Calculated properties

r2SCAN gives strontianite (SrCO3) a conduction-band density-of-states effective mass of 1.0 m0, a conduction band effective density of states N_c at 300 K of 2.6e+19 cm^-3, an energy separation to the next conduction band of 0.64 eV, a hole mass of 2.4 m0, a density-of-states mass m_d* for holes of 5.7 m0 and a valence-band effective DOS at 300 K of 3.4e+20 cm^-3.
r2SCAN gives TaMnCoGa [F-43m] an E above hull of 139 meV/atom, an atomization energy per atom of 4.87 eV per atom, a ρ of 11.82 g/cm³ and a ΔH_f (incl. SOC) of -0.182 eV per atom.
r2SCAN gives Ca3RhC4 [C2/m] a C–C nearest-neighbor distance of 1.29 Å, a nearest-neighbour Rh–C distance of 1.97 Å and a nearest-neighbour Ca–C distance of 2.54 Å.
r2SCAN predicts that Sc2ZnAl3 [Fmmm] has a volume of 18.0 Å³ per atom.